{"formula": "(0001)-oriented trigonal IrCu₂ surface", "sg": "P3̄m1, #164", "case": "18.8 Å slab", "xc": "GGA-PBEsol", "surface energy [J/m²]": 2.01}
{"formula": "tetragonal KYTe₄", "sg": "P4/nbm, #125", "xc": "DFT-LDA", "highest zone-centre vibration of the computed cell [cm⁻¹]": 170.5}
{"formula": "tetragonal La₂AlGe₂", "sg": "P4/mbm, #127", "xc": "r²SCAN", "lattice constant a [Å]": 7.291, "lattice constant c [Å]": 4.638}
{"formula": "(001)-oriented orthorhombic La₃FeC₃ surface", "sg": "Cmcm, #63", "case": "13.6 Å slab", "xc": "GGA-PBEsol", "calculated band gap [eV]": 0.00}
{"formula": "Ti2Fe3Ge2", "sg": "R3m", "case": "Pt substituting for Fe (site 2 of 3), 1 in 12", "xc": "r²SCAN", "remark": "doubtful", "density of states within about 0.4 eV of the Fermi level [states/eV per atom]": 0.554, "spin polarisation near the Fermi level [%]": -29.71, "net spin moment of the cell [μB]": 5.762, "largest spin moment on one atom [μB]": 2.087}
{"formula": "(100)-oriented tetragonal ThFe₂Si₂ surface", "sg": "I4/mmm, #139", "case": "8.0 Å slab", "xc": "MACE-MPA-0 (machine-learned potential)", "surface energy [J/m²]": 1.84}
{"formula": "(001)-oriented monoclinic La₂Ni₃Si₂ surface", "sg": "C2/m, #12", "case": "11.9 Å slab", "xc": "GGA-PBEsol", "surface energy [J/m²]": 1.55}
{"formula": "monoclinic Pd₃Ni", "sg": "C2/m, #12", "case": "substitutional Fe on the Pd site (site 1 of 3), sublattice concentration 1/24", "xc": "GGA-PBEsol", "density of states within about 0.4 eV of the Fermi level [states/eV per atom]": 1.428, "spin polarisation near the Fermi level [%]": -39.70, "net spin moment of the cell [μB]": 16.2, "largest spin moment on one atom [μB]": 3.233}
{"formula": "rhombohedral MgZr₃Rh₄", "sg": "R3̄m, #166", "xc": "HSE03", "calculated band gap [eV]": 0.00}
{"formula": "gurimite (barium orthovanadate)", "case": "substitutional As on the O site (5-fold site), sublattice concentration 1/16", "xc": "GGA-PBEsol", "substitution energy [eV]": 6.55}
{"formula": "Mg5Sn2", "sg": "Ibam", "xc": "r2SCAN+rVV10", "remark": "doubtful: it includes the strain energy of another functional's geometry", "formation energy [eV per atom]": -0.14}
{"formula": "monoclinic Ag₂Ga₂STe₃", "sg": "C2, #5", "xc": "HISS", "calculated widest gap near the Fermi level [eV]": 1.758, "calculated gap between filled and empty levels [eV]": 1.758}
{"formula": "rhombohedral Sc₄RhZnGa₂", "sg": "R3̄m, #166", "xc": "HSE03", "density of states within about 0.4 eV of the Fermi level [states/eV per atom]": 0.413}
{"formula": "orthorhombic Zn₈SSeTe₆", "sg": "Pmm2, #25", "case": "neutral Te on the Zn site (next to 1 S, 1 Se and 2 Te), 32-atom host supercell", "xc": "HSE", "calculated widest gap near the Fermi level [eV]": 1.200, "calculated gap between filled and empty levels [eV]": 0.072}
{"formula": "orthorhombic BaPdCl₄", "sg": "Pbcn, #60", "case": "substitutional Ga on the Pd site, sublattice concentration 1/4", "xc": "MS-PBEl", "remark": "doubtful: it includes the strain energy of another functional's geometry", "substitution energy [eV]": -0.08}
{"formula": "rhombohedral CaPtF₆ (calcium hexafluoroplatinate(IV))", "sg": "R3̄, #148", "case": "substitutional Ga on the Pt site, sublattice concentration 1/4", "xc": "N12", "remark": "doubtful", "net spin moment of the cell [μB]": 0.005, "largest spin moment on one atom [μB]": 0.010}